DFT results

Compound  Space group  Case  Method  Remark  E_surf [J/m^2]
Co2NiAl  R3m  (11-20) surface, 3.8 Å film  MEAM (force field)  -  1.72
(11-20)-oriented ZnHfN2 surface  R-3m, #166  13.2-Å-thick slab  r2SCAN meta-GGA  -  1.39
V4GeSiN2  P-6m2  (11-20) surface, 7.3 Å film  DFT-LDA  doubtful: it includes the strain energy of another functional's geometry  2.43
FePt4  R-3m  (10-11) surface, 4.7 Å film  r2SCAN meta-GGA  -  1.82
(100)-oriented AgSbS2 surface  Pnma, #62  12.3-Å-thick slab  HSE06 hybrid DFT  -  0.33
(001)-oriented CoCu2 surface  P2/m, #10  12.3-Å-thick slab  HSE06 hybrid DFT  doubtful: it includes the strain energy of another functional's geometry  1.70
MgAg2Cu  I-4m2  (100) surface, 3.9 Å film  HSE06 hybrid DFT  doubtful: it includes the strain energy of another functional's geometry  0.96
LaIr4Ge6  I-42m  (001) surface, 8.9 Å film  r2SCAN meta-GGA  -  1.19
V6Mo2Mn  C2/m  (010) surface, 4.3 Å film  WC  doubtful: it includes the strain energy of another functional's geometry  3.07
(110)-oriented Mg2FeGa3 surface  Cmcm, #63  9.0-Å-thick slab  r2SCAN meta-GGA  -  0.84
(10-10)-oriented FrMnBr3 surface  P6_3/mmc, #194  19.8-Å-thick slab  r2SCAN meta-GGA  not the ground state  0.11
(11-20)-oriented Ti6NO2 surface  P-31m, #162  7.7-Å-thick slab  HSE06 hybrid DFT  doubtful: it includes the strain energy of another functional's geometry  2.83